Calculated properties

Compound, Symmetry, System, Method, Remark, Result
"SiO₂(101) (α-cristobalite, 4.9 single silanols/nm²)", -, "band of the bend of OH bonded to Si (mixed with the Si-O stretch of OH bonded to Si; motion of the slab's own bonds; 3 modes per cell) at the reacting site before the step O-H* + Si(nPr)(OMe)3 → O-Si(OMe)3* + C3H8, 1.6 nm² cell", DFT-PBEsol, such values missed their lab check in r2SCAN+rVV10, intensity-weighted ⟨ν̃_harm⟩ 991 cm⁻¹
(101̄0) surface of β-Si₃N₄ bearing 4.5 NH₂ and 4.5 NH per square nanometer, -, "band of the Si-C stretch of CH3 bonded to Si (mixed with the rock of CH3 bonded to Si; 3 modes per cell) at the reacting site after the step N-H* + SiMe3(NMe2) → N-SiMe3* + HNMe2, 1.3 nm² cell", HSE06-D3(BJ), such values missed their lab check in r2SCAN+rVV10; the product may have lower forms, intensity-weighted ⟨ν̃_harm⟩ 685 cm⁻¹
"hydroxylated monoclinic HfO2(-111), with 2.3 terminal OH and 2.3 bridging OH per nm²", -, "band of the O-H stretch of hydrogen-bonded OH bonded to two Hf (the lower in wavenumber of 2 such; one mode per cell) at the reacting site after the step O-H* + SiCl4 → O-SiCl3* + HCl, 1.3 nm² cell", DFT-PBEsol, such values missed their lab check in r2SCAN+rVV10; the product may have lower forms, harmonic frequency 2785 cm⁻¹
4H-SiC, -, "Si-site As neighboring N at an interstitial site, 4H polytype, charge +1, C1 symmetry, local vibrational mode: the highest of 4, mainly a stretch of C-N", PBEsol at r²SCAN's lattice, -, harmonic vibrational frequency 1389 cm⁻¹
zinc-blende GaAs, F-43m, "C on As's site next to a vacancy of As, charge +2, Cs symmetry, local vibrational mode: the 2nd highest of 3", HSE06 at r²SCAN's lattice, -, harmonic frequency calculated in the 64-atom host supercell with one k-point 590 cm⁻¹
Ir(111) with a (2×2) O adlayer at quarter-monolayer coverage in fcc hollows, -, "band of the C-C stretch of CH bonded to two C and Ru (mixed with the bend of CH bonded to two C and Ru; the 2nd highest in wavenumber of 4 such; 5 modes per cell) at the reacting site after the step Ru(EtCp)2 → C14H17Ru* + H* (Ru(EtCp)2 dissociates at a C-H bond of an ethyl's CH3), 1.0 nm² cell", r²SCAN+rVV10, such values missed their lab check in r2SCAN+rVV10; the product may have lower forms, intensity-weighted ⟨ν̃_harm⟩ 1401 cm⁻¹; harmonic band position after H → D exchange 1325 cm⁻¹
bare Mo(110), -, "band of the antisymmetric C-H stretch of CH3 bonded to three Mo (one mode per cell) at the reacting site after the step GaMe3 → GaMe2* + Me*, 1.1 nm² cell", r²SCAN+rVV10, such values missed their lab check in r2SCAN+rVV10; the product may have lower forms, harmonic frequency 2751 cm⁻¹; fundamental frequency in the Morse oscillator model 2609 cm⁻¹; harmonic band position after H → D exchange 2028 cm⁻¹
wurtzite GaN, P6₃mc, "Ga-site B neighboring Ga-site Be, charge 0, Cs symmetry, local vibrational mode: the highest of 11, shared by the defect's Be and B", PBEsol at r²SCAN's lattice, -, harmonic vibrational frequency 796 cm⁻¹
"hydroxylated β-Ga2O3(010), with 5.8 terminal OH and 5.8 bridging OH per nm²", -, "band of the antisymmetric Ga-O stretch of OH bonded to two Ga (mixed with the Ga-O stretch of OH bonded to Ga; 8 modes per cell), 1.4 nm² cell", DFT-PBEsol, "such values missed their lab check in r2SCAN+rVV10; less sure, as it couples to atoms that were held", intensity-weighted ⟨ν̃_harm⟩ 574 cm⁻¹
rutile TiO₂, P4₂/mnm, "Ti-site Ga neighboring H at an interstitial site, charge 0, C1 symmetry, local vibrational mode: the highest of 2, mainly a stretch of O-H", PBEsol at r²SCAN's lattice, the perfect host has unstable modes in r2SCAN, harmonic vibrational frequency 3341 cm⁻¹
bare Ru(0001), -, "band of the symmetric C-H stretch of CH2 bonded to C and Ru (one mode per cell) at the reacting site after the step Pt(MeCp)Me3 → C9H15Pt* + H* (Pt(MeCp)Me3 dissociates at a C-H bond of the ring's methyl), 1.0 nm² cell", r²SCAN+rVV10, such values missed their lab check in r2SCAN+rVV10; the product may have lower forms, harmonic frequency 3042 cm⁻¹; fundamental frequency in the Morse oscillator model 2909 cm⁻¹; harmonic band position after H → D exchange 2208 cm⁻¹
OH-functionalized Si(111) surface with one group bonded to each top-layer Si, -, "band of the symmetric Mo-O stretch of O bonded to Mo (one mode per cell) at the reacting site after the step O-H* + MoO2Cl2 → O-MoO2Cl* + HCl, 1.2 nm² cell", r²SCAN+rVV10, an idealized termination; the product may have lower forms, harmonic frequency 991 cm⁻¹; harmonic band position after H → D exchange 991 cm⁻¹
H-passivated Si₀.₅Ge₀.₅(100)-2×1 surface with one H atom per dimer atom, -, "band of the C-C stretch of CH3 bonded to C (mixed with the N-C stretch of CH2 bonded to C and N; the lower in wavenumber of 2 such; 2 modes per cell) at the reacting site after the step Si-H* + Hf(NEtMe)4 → Si-Hf(NEtMe)3* + HNEtMe, 1.2 nm² cell", r²SCAN+rVV10, one random arrangement of the alloy; the product may have lower forms, intensity-weighted ⟨ν̃_harm⟩ 901 cm⁻¹; harmonic band position after H → D exchange 743 cm⁻¹
"AlN(10-10), with one NH2 on each top Al and one H on each top N", -, "band of the symmetric N-H stretch of hydrogen-bonded NH2 bonded to Al (one mode per cell) at the reacting site before the step N-H* + N-Hf(NH2)3* → (N)2Hf(NH2)2* + NH3 (earlier: HfCl4 binds at N-H and loses Cl as HCl, then NH3 replaces the grafted group's Cl with NH2, releasing HCl (three times)), 0.9 nm² cell", DFT-PBEsol, another conformer than in r2SCAN+rVV10, harmonic frequency 3229 cm⁻¹
corundum (Al₂O₃), -, "Al-site Ga neighboring O-site N, charge +3, C1 symmetry, local vibrational mode: the only one", PBEsol at r²SCAN's lattice, "its lab check passed, but had no case like this; may lie within the host's longitudinal optical band", harmonic vibrational frequency 887 cm⁻¹
MgO, Fm-3m, "Al on Mg's site next to interstitial H, charge 0, Cs symmetry, local vibrational mode: the highest of 4", DFT-r2SCAN, -, harmonic vibrational frequency 1854 cm⁻¹; harmonic frequency calculated in the 78-atom host supercell with one k-point 1848 cm⁻¹; wavenumber ν̃ in the harmonic approximation for ²H on the defect's H site 1329 cm⁻¹